When Nb1 O8 Ta2 V1 (Cmm2) is calculated with r²SCAN+rVV10, the DOS near E$_F$ (about ±0.4 eV) is 0.234 states/eV per atom, the electron spin polarization in an energy window around E$_F$ is 47.67 % and the highest spin magnetic moment among all atomic sites is 2.289 μ_B.

We ran AM05 on the (010) surface of orthorhombic NiGe (Pnma) (7.0 Å film) and found that its DOS near E$_F$ (about ±0.4 eV) is 0.555 states/eV per atom.

When LaAg2 (Imma) is calculated with DFT (PBE), the DOS near E$_F$ (about ±0.4 eV) is 0.750 states/eV per atom.

We ran DFT (PBEsol) on Al4 Co1 Cu1 (P4/mmm) and found that its DOS near E$_F$ (about ±0.4 eV) is 0.455 states/eV per atom.

When a Pd atom occupying a Pt lattice site in Pt2 Si3 (P6$_3$/mmc) (1/12 substitution) is calculated with DFT-LDA, the DOS near E$_F$ (about ±0.4 eV) is 0.297 states/eV per atom.

We ran PBE+D3(BJ) on the neutral Nb vacancy in Nb1 S4 Ti1 (P$\bar{6}$m2) (supercell of 24 atoms) and found that its DOS near E$_F$ (about ±0.4 eV) is 0.495 states/eV per atom.

When a N atom occupying a C lattice site (site 2 of 6) in C2 Nb1 Si1 (P3m1) (1/18 substitution) is calculated with DFT (PBEsol), the DOS near E$_F$ (about ±0.4 eV) is 0.408 states/eV per atom.

We ran DFT (r2SCAN) on a Pt atom occupying a Cu lattice site (next to 3 Ag and 8 Al) in Ag1 Al6 Co1 Cu2 (P3m1) (1/6 substitution) and found that its DOS near E$_F$ (about ±0.4 eV) is 0.199 states/eV per atom.

We ran DFT (r2SCAN) on ordered Ba$_{0.25}$Sr$_{0.75}$ (Fm$\bar{3}$m) and found that its DOS near E$_F$ (about ±0.4 eV) is 1.417 states/eV per atom, its Hill-averaged shear modulus G$_H$ is 6.25 GPa, its Hill-averaged Young's modulus is 15.71 GPa, its mixing energy relative to Sr and Ba in the Im$\bar{3}$m structure is -0.431 meV per atom and its isotropic Poisson ratio (VRH) is 0.257.

We ran r²SCAN+D3(BJ) on Mg (Im-3m) and found that its DOS near E$_F$ (about ±0.4 eV) is 0.411 states/eV per atom, its elastic constant C$_{11}$ is 32.38 GPa, its elastic constant C$_{12}$ is 45.20 GPa and its elastic constant C$_{44}$ is 43.39 GPa.

We ran DFT (PBE) on neutral H at an interstitial site in aluminum (supercell of 27 atoms) (remark: doubtful) and found that its DOS near E$_F$ (about ±0.4 eV) is 0.420 states/eV per atom.

When a N atom occupying an O lattice site in C1 O1 Ti2 (R$\bar{3}$m) (1/7 substitution) is calculated with DFT (PBEsol), the DOS near E$_F$ (about ±0.4 eV) is 0.376 states/eV per atom.

When Nb1 Sn2 (Fddd) is calculated with DFT (PBEsol), the DOS near E$_F$ (about ±0.4 eV) is 0.525 states/eV per atom.

When a Sn atom occupying an In lattice site (next to 6 Sb) in indium antimonide (Cmcm) (1/12 substitution) is calculated with rVV10, the DOS near E$_F$ (about ±0.4 eV) is 0.421 states/eV per atom.

When N3 Ti1 Zr2 (P$\bar{3}$m1) is calculated with PBE+rVV10L, the DOS near E$_F$ (about ±0.4 eV) is 0.348 states/eV per atom.

When C1 Ge1 Si2 (P$\bar{4}$m2) is calculated with GFN1-xTB (tight binding), the DOS near E$_F$ (about ±0.4 eV) is 0.112 states/eV per atom and the highest Γ-point phonon frequency of the simulation cell is 491.6 1/cm.